First-principles data

Hf2SSe2Te in Pm | rev-vdW-DF2 (remark: doubtful: it includes the strain energy of another functional's geometry) | ΔH_f: -1.34 eV/atom
Bi₃SbSe₂Te₄ in Cm, neutral Se vacancy defect (VSe) (site 2 of 2), periodic cell with 30 atoms | r²SCAN+D3(BJ) | average outward relaxation of the first-neighbor shell around the defect: -0.125 Å | maximum atomic displacement in the host lattice: 0.156 Å
TiS in P-6m2, (11-20) surface, 6.4 Å thick | DFT (PBEsol) | surface energy per unit area: 1.94 J m⁻²
InAlSb₂ in P3m1, neutral antisite In on the Sb sublattice (InSb) (next to 1 Al and 3 In), periodic cell with 36 atoms | r²SCAN0 (remark: doubtful) | net spin magnetisation per cell: 2 μB
Ca₂AuN in Cmcm, Ti substituting for Ca (TiCa) (15-fold site), with 6.25% titanium | DFT (PBEsol) | computed ε(lowest unoccupied) − ε(highest occupied): 0.000 eV
InGaPAs in P3m1, neutral In vacancy, 36-atom cell | DFT-LDA (remark: doubtful) | net spin magnetisation per cell: 0.000 μB | largest atomic spin magnetic moment: 0.000 μB
ScTaO₄ in Cmmm, neutral antisite Sc on the Ta sublattice (ScTa), biaxially strained by -1.6% in the (001) plane (tetragonal {001}), cell of 24 atoms | DFT (PBE) (remark: doubtful: the moment doesn't fit the electron count, so bands are partly filled on this k-mesh) | net spin magnetisation per cell: 0.936 μB | largest atomic spin magnetic moment: 0.222 μB
BaGa2As2 in P21/c, (010) surface, 15.2 Å film | PBE0@PBE | valence band maximum below the vacuum level: 4.76 eV